Relaxed structures from a DFT study of interstitial H in amorphous In-Sc oxide (In:Sc = 5:1)

They can include metastable forms and reference structures, such as a clean host or a free molecule. Learned potentials proposed many of the starting structures, and made any amorphous part.

A periodic cell (HIn50O90Sc10, charge -1), relaxed in r2SCAN:
151
Lattice="12.5252 0 0 0 12.5252 0 0 0 12.5252" pbc="T T T"
In 1.285 9.632 0.038
O 0.834 7.529 0.103
O 3.568 9.594 0.092
In 3.687 11.79 0.093
O 8.506 1.748 0.237
Sc 4.312 2.738 0.222
O 11.643 9.738 0.152
O 8.552 11.518 0.252
In 0.747 0.919 0.374
In 2.382 5.825 0.54
O 11.187 0.144 0.596
In 7.349 9.73 0.612
O 5.626 12.313 0.569
O 2.847 1.358 0.706
O 9.309 4.884 0.795
In 7.612 3.609 0.894
O 11.904 2.894 1.075
O 6.524 5.648 1.24
O 3.545 4.208 1.275
In 11.408 4.951 1.389
O 5.835 2.701 1.46
In 8.45 6.576 1.737
O 10.885 7.089 1.793
In 9.011 0.301 1.896
In 4.016 8.715 1.866
O 0.838 5.648 2.05
O 3.578 6.776 1.959
O 8.518 8.592 1.95
O 1.704 9.182 2.146
O 5.862 9.79 2.228
O 3.384 11.533 2.241
Sc 0.22 7.755 2.399
O 0.652 0.364 2.495
In 4.787 5.223 2.683
In 5.453 11.887 2.651
O 8.103 3.013 2.911
In 2.6 1.098 2.985
O 9.715 11.112 2.974
O 7.315 0.272 3.114
O 10.438 1.133 3.175
In 12.137 2.309 3.183
Sc 11.603 11.627 3.179
Sc 9.675 9.201 3.43
O 11.792 9.47 3.382
O 4.562 1.173 3.539
Sc 6.309 2.236 3.478
O 1.541 2.864 3.478
O 11.095 4.318 3.485
O 8.715 6.135 3.776
In 2.426 10.402 3.753
O 5.806 6.952 3.854
In 1.356 4.91 3.987
O 3.881 8.919 3.979
O 5.712 4.034 4.257
O 0.078 6.87 4.289
In 6.06 9.142 4.253
In 9.465 2.769 4.389
O 3.336 5.221 4.467
In 10.615 6.062 4.636
O 8.062 9.685 4.681
O 5.609 11.264 4.755
O 2.632 12.253 4.838
In 7.033 5.586 4.939
O 11.915 11.809 5.136
In 7.613 11.941 5.115
In 4.025 7.126 5.156
O 11.356 2.386 5.333
O 10.255 8.143 5.278
In 12.309 8.679 5.419
O 6.287 1.405 5.46
O 1.461 9.824 5.48
Sc 4.494 0.444 5.641
O 8.872 1.012 5.665
O 8.258 3.906 5.858
O 0.84 4.519 5.997
O 3.352 2.065 6.225
In 4.374 3.886 6.223
O 5.533 8.606 6.241
In 10.794 0.564 6.35
O 2.35 7.325 6.346
In 1.207 11.768 6.289
O 5.207 5.788 6.428
O 7.755 6.748 6.613
In 8.499 8.79 6.567
O 10.72 5.463 6.755
Sc 7.331 2.256 6.922
In 11.84 3.555 7.001
O 7.728 10.872 7.021
O 0.549 0.828 7.425
In 8.766 5.215 7.538
In 1.626 5.704 7.461
O 4.866 12.041 7.477
O 12.508 8.47 7.57
In 5.764 10.189 7.667
O 5.591 2.901 7.76
In 2.294 8.785 7.826
In 5.837 7.152 7.909
O 10.543 11.684 7.913
O 10.619 2.089 7.966
In 2.253 2.189 8.002
O 1.845 10.764 8.007
O 3.038 4.244 8.094
O 9.857 8.631 8.129
Sc 11.122 7.01 8.341
O 7.857 1.033 8.408
O 7.215 8.677 8.467
O 7.974 3.714 8.637
O 4.368 8.833 8.622
O 0.465 3.072 8.737
In 8.578 11.635 8.838
O 0.002 5.719 8.948
In 11.424 9.957 8.858
O 2.428 6.935 9.014
In 11.95 0.893 9.272
O 9.363 6.29 9.302
In 4.988 0.258 9.433
In 9.164 2.245 9.439
O 5.567 5.715 9.408
O 2.902 0.901 9.477
In 6.115 3.582 9.704
In 3.478 5.305 9.928
Sc 8.629 8.29 9.877
In 1.987 11.469 9.94
O 6.795 11.597 9.998
O 11.576 8.091 10.139
O 12.317 11.461 10.067
O 9.524 10.167 10.203
O 9.988 0.595 10.483
In 12.458 4.077 10.514
In 0.946 7.163 10.486
O 1.883 9.187 10.451
O 4.029 11.19 10.548
O 10.271 3.511 10.696
In 4.091 8.849 10.717
O 5.834 1.689 10.782
O 6.274 7.919 10.872
O 0.013 1.895 11.131
O 4.609 4.057 11.2
O 1.674 5.105 11.157
Sc 9.34 5.332 11.19
O 7.421 4.5 11.347
O 3.834 6.793 11.561
H 6.572 8.53 11.594
In 7.14 0.263 11.735
In 5.839 5.974 11.72
O 9.023 7.338 11.747
In 10.527 11.256 11.726
O 11.421 5.593 11.788
O 1.615 11.674 12.109
In 10.562 1.981 12.2
In 11.028 7.783 12.252

A periodic cell (HIn50O90Sc10, charge -1), relaxed in HSE06:
151
Lattice="12.5252 0 0 0 12.5252 0 0 0 12.5252" pbc="T T T"
In 1.282 9.628 0.014
O 0.84 7.535 0.073
O 3.556 9.588 0.084
O 11.646 9.738 0.09
In 3.684 11.777 0.089
O 8.517 1.752 0.25
Sc 4.289 2.761 0.265
O 8.558 11.538 0.269
In 0.756 0.891 0.358
In 2.381 5.84 0.54
O 11.216 0.145 0.563
In 7.365 9.702 0.613
O 5.599 12.348 0.572
O 2.834 1.359 0.717
O 9.293 4.911 0.802
In 7.617 3.609 0.903
O 11.873 2.919 1.072
O 3.532 4.227 1.3
O 6.521 5.646 1.255
In 11.406 4.969 1.383
O 5.835 2.719 1.465
In 8.427 6.561 1.784
O 10.909 7.09 1.758
In 8.984 0.311 1.914
O 3.636 6.801 1.888
In 4.011 8.743 1.867
O 8.525 8.566 1.982
O 0.845 5.671 2.053
O 1.685 9.187 2.132
O 5.855 9.798 2.243
O 3.382 11.523 2.239
Sc 0.202 7.769 2.407
O 0.643 0.373 2.488
In 5.443 11.89 2.648
In 4.774 5.254 2.699
O 8.089 3.006 2.927
In 2.583 1.098 2.995
O 9.705 11.138 2.994
O 7.292 0.278 3.122
O 10.435 1.148 3.153
In 12.119 2.33 3.158
Sc 11.589 11.654 3.201
O 11.759 9.484 3.377
O 4.547 1.172 3.539
Sc 6.288 2.244 3.483
O 1.517 2.862 3.485
O 11.102 4.334 3.478
Sc 9.656 9.23 3.45
In 2.419 10.402 3.744
O 8.711 6.092 3.8
O 5.804 6.956 3.884
In 1.355 4.909 3.978
O 3.865 8.916 3.978
O 5.694 4.046 4.268
O 0.051 6.887 4.288
In 6.041 9.148 4.26
In 9.451 2.761 4.394
O 3.318 5.277 4.432
In 10.612 6.057 4.644
O 8.039 9.68 4.698
O 5.601 11.272 4.753
O 2.633 12.25 4.843
In 7.019 5.581 4.956
In 7.59 11.942 5.127
O 11.915 11.855 5.142
In 4.016 7.138 5.175
O 11.328 2.395 5.334
O 10.235 8.142 5.272
In 12.283 8.68 5.417
O 1.403 9.846 5.426
O 6.278 1.41 5.466
Sc 4.493 0.44 5.643
O 8.867 0.997 5.651
O 8.249 3.894 5.871
O 0.836 4.544 5.99
O 3.377 2.074 6.248
O 5.529 8.602 6.245
In 4.403 3.879 6.271
In 1.207 11.758 6.287
In 10.779 0.567 6.362
O 5.178 5.793 6.443
O 2.356 7.339 6.379
O 7.742 6.725 6.628
In 8.478 8.772 6.572
O 10.713 5.449 6.751
Sc 7.335 2.252 6.927
In 11.855 3.554 6.986
O 7.705 10.851 7.024
O 0.584 0.811 7.444
In 8.77 5.204 7.543
In 1.642 5.696 7.461
O 4.908 12.042 7.484
O 12.494 8.499 7.562
In 5.748 10.169 7.663
O 5.627 2.926 7.774
In 5.828 7.14 7.928
In 2.295 8.765 7.877
O 10.513 11.656 7.881
O 10.661 2.075 7.97
In 2.262 2.176 8.01
O 1.956 10.758 7.961
O 3.037 4.234 8.103
O 9.851 8.616 8.119
Sc 11.133 7.011 8.342
O 7.909 1.031 8.383
O 7.209 8.654 8.477
O 4.381 8.811 8.638
O 0.477 3.08 8.725
O 8.003 3.705 8.657
In 8.57 11.627 8.816
O 0.01 5.718 8.931
In 11.403 9.963 8.85
O 2.428 6.907 9.024
In 11.987 0.905 9.282
O 9.382 6.276 9.29
In 5.006 0.243 9.441
In 9.2 2.232 9.426
O 5.555 5.695 9.414
O 2.927 0.888 9.462
In 6.141 3.585 9.725
In 3.477 5.278 9.942
Sc 8.658 8.288 9.857
In 2.019 11.454 9.903
O 12.368 11.464 9.989
O 6.825 11.618 10.009
O 11.591 8.082 10.118
O 9.543 10.179 10.182
O 1.903 9.175 10.421
O 10.035 0.604 10.482
In 12.458 4.077 10.506
In 0.95 7.148 10.48
O 4.042 11.189 10.553
O 5.882 1.679 10.744
O 10.273 3.504 10.702
In 4.095 8.823 10.729
O 6.211 7.901 10.903
O 0.036 1.909 11.135
O 4.611 4.035 11.214
O 1.666 5.094 11.162
Sc 9.343 5.336 11.194
O 7.415 4.517 11.363
O 3.819 6.762 11.548
H 6.563 8.509 11.589
In 5.82 5.96 11.742
O 9.049 7.347 11.694
In 10.498 11.262 11.731
In 7.132 0.256 11.753
O 11.418 5.586 11.78
O 1.629 11.662 12.084
In 10.572 1.977 12.2
In 11.035 7.78 12.231

A periodic cell (HIn50O90Sc10, charge -1), relaxed in r2SCAN:
151
Lattice="12.5252 0 0 0 12.5252 0 0 0 12.5252" pbc="T T T"
O 11.59 9.73 0.009
O 3.442 9.664 0.094
Sc 4.25 2.784 0.221
O 8.409 11.308 0.248
In 3.605 11.843 0.172
O 8.424 1.676 0.285
In 0.728 0.955 0.444
In 2.484 5.84 0.429
In 7.107 9.652 0.593
O 5.676 11.909 0.574
O 10.958 0.05 0.736
O 2.855 1.332 0.765
O 9.3 4.832 0.827
In 7.545 3.617 0.947
O 11.832 2.854 1.138
O 3.573 4.253 1.312
O 6.55 5.676 1.321
O 5.803 2.588 1.405
In 11.42 4.944 1.371
H 11.488 9.838 1.613
O 10.874 7.095 1.693
In 8.518 6.534 1.82
O 3.67 6.878 1.784
O 8.454 8.594 1.797
In 8.888 0.225 1.879
O 0.909 5.632 1.865
In 3.82 8.867 1.929
O 1.601 9.149 2.041
Sc 0.287 7.616 2.217
O 5.791 9.71 2.237
O 3.285 11.405 2.337
O 0.542 0.401 2.504
O 11.508 9.795 2.619
In 4.714 5.354 2.734
In 5.365 11.836 2.702
O 7.984 3.137 3.013
O 7.204 0.343 3.085
In 2.484 0.987 3.147
O 10.302 1.194 3.165
Sc 11.418 11.854 3.227
In 12.028 2.394 3.27
Sc 9.594 9.197 3.346
O 9.426 11.236 3.391
Sc 6.165 2.264 3.487
O 1.491 2.819 3.487
O 11.421 4.509 3.511
O 4.474 1.095 3.554
In 1.26 4.886 3.918
O 8.823 6.151 3.867
O 5.761 6.961 3.939
In 2.074 10.266 3.889
O 3.765 8.955 4.045
O 0.216 6.932 4.087
O 5.585 4.095 4.243
In 5.946 9.117 4.305
In 9.232 2.63 4.524
O 3.206 5.37 4.46
O 7.971 9.448 4.618
In 10.795 6.179 4.79
O 5.7 11.257 4.77
In 7.043 5.559 4.907
In 7.791 11.751 4.941
O 10.441 8.323 5.035
O 2.563 12.136 4.955
O 11.934 11.867 5.117
O 11.187 2.414 5.336
In 3.982 7.166 5.261
O 6.138 1.568 5.451
In 0.258 8.632 5.494
Sc 4.496 0.401 5.681
O 8.773 0.91 5.748
O 8.014 3.822 5.932
O 0.835 4.435 5.985
O 3.346 2.054 6.216
In 4.341 3.89 6.268
O 5.464 8.633 6.33
In 10.777 0.545 6.394
O 2.333 7.724 6.367
O 5.163 5.795 6.499
In 8.655 8.725 6.466
In 1.167 11.619 6.473
O 7.754 6.751 6.602
O 10.51 5.213 6.752
O 12.296 7.094 6.785
O 7.824 10.727 6.95
Sc 7.142 2.163 7.025
In 11.827 3.527 7.028
In 1.485 5.898 7.293
O 0.383 9.777 7.342
O 0.517 0.799 7.418
O 5.224 12.176 7.486
In 8.604 5.118 7.563
In 5.84 10.21 7.722
O 5.467 2.891 7.926
In 5.897 7.179 7.925
O 2.654 11.027 7.894
O 10.588 2.07 7.989
In 2.231 2.244 7.967
O 2.936 4.35 7.999
O 9.994 8.544 8.017
O 10.454 11.728 7.954
In 2.478 8.965 8.091
Sc 11.094 6.784 8.276
O 7.792 0.987 8.514
O 7.274 8.641 8.616
O 7.893 3.641 8.74
O 0.419 2.961 8.804
O 4.548 8.843 8.799
In 11.419 10.009 8.801
In 8.517 11.579 8.801
O 2.399 6.952 8.911
O 12.5 5.59 9.042
In 11.972 0.941 9.302
O 9.303 6.188 9.282
In 4.986 0.333 9.433
O 2.923 1.014 9.478
In 9.149 2.187 9.466
O 5.67 5.846 9.531
In 6.086 3.621 9.843
In 3.508 5.358 9.824
Sc 8.804 8.239 9.784
In 2.053 11.569 9.87
O 11.609 8.078 9.99
O 6.786 11.529 10.04
O 12.425 11.515 9.96
O 9.562 10.149 10.145
O 1.929 9.262 10.295
In 0.956 7.125 10.395
O 10.009 0.575 10.567
In 12.465 4.053 10.557
O 4.044 11.317 10.632
O 10.206 3.454 10.756
O 5.792 1.675 10.893
In 4.279 8.988 10.858
O 1.71 5.115 11.118
O 12.498 1.894 11.236
O 4.493 4.06 11.163
Sc 9.293 5.289 11.194
O 7.345 4.568 11.444
O 3.865 6.849 11.447
O 9.028 7.328 11.661
O 6.203 8.393 11.744
In 10.415 11.261 11.71
In 7.062 0.225 11.764
O 11.387 5.551 11.782
In 5.881 6.213 11.818
In 11.041 7.73 12.134
O 1.543 11.726 12.103
In 10.501 1.951 12.272
In 1.252 9.665 12.425
O 0.807 7.568 12.477

A periodic cell (HIn50O90Sc10, charge -1), relaxed in HSE06:
151
Lattice="12.5252 0 0 0 12.5252 0 0 0 12.5252" pbc="T T T"
O 3.435 9.689 0.085
In 3.571 11.858 0.171
O 8.407 1.663 0.298
Sc 4.261 2.805 0.256
O 8.321 11.264 0.286
In 0.771 1 0.432
In 2.507 5.846 0.41
In 7.151 9.531 0.624
O 5.573 12.114 0.623
O 10.838 0.02 0.783
O 2.848 1.362 0.751
O 9.324 4.817 0.833
In 7.559 3.619 0.971
O 11.822 2.852 1.136
O 3.543 4.259 1.327
In 11.454 4.947 1.342
O 6.603 5.651 1.36
O 5.796 2.654 1.452
O 3.954 6.881 1.507
O 10.888 7.076 1.646
H 11.463 9.851 1.61
O 0.937 5.681 1.83
In 8.854 0.225 1.903
In 8.563 6.482 1.875
O 8.469 8.533 1.861
In 3.829 8.84 1.888
O 1.624 9.106 2.018
Sc 0.268 7.623 2.202
O 5.789 9.749 2.207
O 3.251 11.434 2.351
O 0.522 0.423 2.467
O 11.488 9.812 2.608
In 4.718 5.365 2.723
In 5.339 11.858 2.708
O 7.186 0.353 3.115
O 7.96 3.141 3.052
In 2.46 0.982 3.175
O 10.287 1.212 3.171
Sc 11.4 11.883 3.212
In 12.006 2.408 3.267
Sc 9.59 9.22 3.389
O 9.416 11.25 3.42
Sc 6.134 2.285 3.52
O 1.466 2.807 3.505
O 11.497 4.535 3.489
O 4.454 1.104 3.583
In 1.244 4.886 3.891
O 8.851 6.06 3.897
In 2.097 10.262 3.865
O 5.783 6.957 3.958
O 3.778 8.936 3.987
O 0.178 6.96 4.066
O 3.141 5.572 4.21
O 5.543 4.113 4.281
In 5.938 9.112 4.279
In 9.2 2.597 4.543
O 7.946 9.453 4.636
In 10.812 6.182 4.813
O 5.687 11.254 4.767
In 7.044 5.53 4.9
In 7.773 11.738 4.949
O 10.38 8.3 5.039
O 2.555 12.139 4.966
O 11.931 11.908 5.101
In 3.975 7.165 5.244
O 11.154 2.427 5.338
O 6.118 1.592 5.493
In 0.326 8.608 5.492
Sc 4.489 0.401 5.695
O 8.761 0.888 5.76
O 8.004 3.801 5.961
O 0.856 4.441 5.98
O 3.374 2.056 6.268
O 5.446 8.62 6.309
In 10.771 0.537 6.403
In 4.438 3.827 6.425
O 2.332 7.719 6.361
O 5.067 5.793 6.511
In 8.621 8.697 6.478
In 1.152 11.613 6.465
O 7.722 6.707 6.608
O 10.517 5.196 6.759
O 12.292 7.074 6.753
In 11.838 3.518 7.011
O 7.797 10.71 6.96
Sc 7.177 2.139 7.05
In 1.482 5.887 7.298
O 0.37 9.773 7.314
O 0.531 0.8 7.412
O 5.225 12.165 7.503
In 8.617 5.103 7.572
In 5.81 10.195 7.677
In 5.877 7.165 7.919
O 2.652 10.999 7.858
O 10.426 11.703 7.937
O 10.618 2.049 7.996
In 2.215 2.225 7.98
O 5.525 2.868 8
O 2.939 4.317 8.037
O 9.989 8.535 8.008
In 2.488 8.954 8.083
Sc 11.109 6.791 8.269
O 7.845 0.976 8.517
O 7.271 8.611 8.592
O 0.414 2.966 8.802
O 7.935 3.631 8.771
O 4.555 8.851 8.795
In 11.421 10.021 8.785
In 8.5 11.558 8.798
O 2.398 6.943 8.882
O 12.512 5.597 9.035
In 11.999 0.939 9.31
O 9.331 6.18 9.274
In 5.003 0.339 9.445
O 2.938 0.999 9.461
In 9.188 2.166 9.476
O 5.66 5.815 9.493
In 3.526 5.353 9.817
Sc 8.813 8.224 9.753
In 2.09 11.557 9.835
In 6.133 3.65 9.896
O 12.499 11.522 9.862
O 11.644 8.086 9.955
O 9.555 10.146 10.14
O 6.803 11.579 10.077
O 1.955 9.262 10.28
In 0.984 7.13 10.377
In 12.467 4.064 10.546
O 10.058 0.56 10.59
O 4.051 11.327 10.635
O 10.196 3.437 10.786
O 5.792 1.703 10.887
In 4.271 8.988 10.855
O 1.719 5.114 11.111
O 12.503 1.903 11.244
O 4.549 4.139 11.24
Sc 9.297 5.293 11.204
O 3.839 6.872 11.353
O 7.351 4.608 11.473
O 9.062 7.35 11.626
In 7.012 0.235 11.807
O 11.395 5.542 11.764
O 6.175 8.357 11.781
In 10.307 11.237 11.759
In 5.8 6.189 11.909
In 11.062 7.734 12.098
O 1.525 11.738 12.102
In 10.499 1.925 12.287
O 0.797 7.597 12.435
In 1.243 9.681 12.405
O 11.571 9.742 12.51

A periodic cell (In50O90Sc10), relaxed in r2SCAN:
150
Lattice="12.5252 0 0 0 12.5252 0 0 0 12.5252" pbc="T T T"
O 3.51 9.648 0.066
In 3.684 11.823 0.073
Sc 4.286 2.77 0.152
O 8.495 11.292 0.2
O 8.479 1.645 0.348
In 0.713 0.867 0.371
In 2.381 5.768 0.445
In 7.083 9.71 0.49
O 5.767 11.863 0.51
O 11.098 0.11 0.592
O 2.869 1.354 0.672
In 7.55 3.551 0.896
O 9.184 4.971 0.869
O 11.758 2.893 1.164
O 3.533 4.193 1.284
O 6.329 5.599 1.274
O 5.806 2.526 1.401
In 11.289 4.961 1.437
O 8.293 8.528 1.739
In 8.144 6.506 1.846
In 3.902 8.687 1.822
In 9.126 0.018 1.898
O 0.787 5.552 1.932
O 10.968 7.442 1.929
O 1.703 9.164 1.939
O 3.346 6.773 2.005
O 5.767 9.689 2.171
O 3.368 11.584 2.209
Sc 0.442 7.593 2.3
O 0.657 0.368 2.471
In 5.45 11.846 2.638
In 4.636 5.268 2.738
O 10.045 10.804 2.843
In 2.592 1.128 2.932
O 7.995 3.141 2.97
O 7.374 0.176 3.081
In 12.045 2.301 3.237
Sc 9.568 8.955 3.225
O 10.38 1.036 3.252
Sc 11.755 11.658 3.385
Sc 6.238 2.245 3.482
O 1.479 2.844 3.457
O 11.041 4.385 3.499
O 4.519 1.114 3.561
In 2.265 10.423 3.601
O 8.678 6.29 3.842
O 5.722 6.968 3.844
In 1.296 4.881 3.961
O 3.757 8.981 3.95
O 0.247 9.886 3.96
O 5.583 4.039 4.239
O 0.186 6.826 4.187
In 6 9.15 4.236
In 9.357 2.769 4.425
O 8.043 9.583 4.524
O 3.237 5.317 4.558
In 10.663 6.107 4.692
O 5.591 11.242 4.715
In 6.955 5.596 4.946
O 2.562 12.032 4.92
O 10.395 8.224 5.042
In 3.981 7.23 5.212
In 7.53 11.995 5.155
O 12.002 12.097 5.248
O 11.252 2.473 5.35
O 6.226 1.393 5.428
In 0 8.548 5.554
Sc 4.419 0.392 5.665
O 8.788 1.059 5.712
O 8.051 3.902 5.866
O 0.846 4.471 5.988
O 3.346 2.048 6.222
In 4.278 3.939 6.231
O 2.32 7.781 6.292
O 5.511 8.652 6.251
In 10.714 0.652 6.402
O 5.185 5.836 6.445
In 8.624 8.797 6.414
In 1.18 11.697 6.479
O 7.751 6.811 6.59
O 10.544 5.298 6.727
O 7.781 10.79 6.945
Sc 7.183 2.252 6.967
In 11.849 3.589 7.059
O 12.416 7.2 7.055
O 0.353 9.854 7.201
In 1.523 5.922 7.281
In 8.63 5.181 7.53
O 5.197 12.161 7.464
O 0.654 0.825 7.555
In 5.795 10.2 7.706
O 5.492 2.967 7.826
In 5.908 7.199 7.901
O 2.644 11.01 7.879
O 10.452 11.78 7.926
O 10.608 2.133 8.008
In 2.267 2.259 8.026
O 2.948 4.375 7.991
O 9.975 8.591 7.965
In 2.417 8.957 8.054
Sc 11.058 6.817 8.348
O 7.793 1.052 8.444
O 7.244 8.7 8.603
O 7.9 3.692 8.684
O 4.509 8.798 8.73
In 11.417 10.037 8.741
O 0.444 3.024 8.813
In 8.533 11.646 8.8
O 2.361 6.955 8.921
O 12.409 5.589 9.133
In 11.971 0.972 9.302
O 9.24 6.238 9.289
In 5.063 0.327 9.433
O 3.018 1.034 9.519
In 9.139 2.252 9.458
O 5.628 5.867 9.503
In 6.084 3.644 9.775
In 3.464 5.372 9.838
Sc 8.802 8.308 9.774
In 2.074 11.598 9.83
O 12.414 11.522 9.944
O 11.566 8.133 10.003
O 9.57 10.202 10.099
O 6.834 11.599 10.056
O 1.927 9.252 10.267
In 0.886 7.133 10.403
O 9.967 0.616 10.523
In 12.423 4.06 10.593
O 4.086 11.27 10.556
O 10.188 3.523 10.782
In 4.252 8.954 10.798
O 5.854 1.714 10.886
O 4.511 4.078 11.126
O 1.677 5.092 11.12
O 12.499 1.924 11.224
Sc 9.282 5.389 11.22
O 7.351 4.577 11.427
O 3.82 6.834 11.515
O 9.047 7.425 11.647
In 10.52 11.258 11.646
In 5.84 6.178 11.739
O 6.175 8.367 11.707
In 7.173 0.278 11.776
O 11.327 5.632 11.906
O 1.62 11.708 12.031
In 10.502 1.974 12.251
In 11.022 7.816 12.274
In 1.277 9.646 12.388
O 0.831 7.525 12.505
O 11.672 9.77 12.524
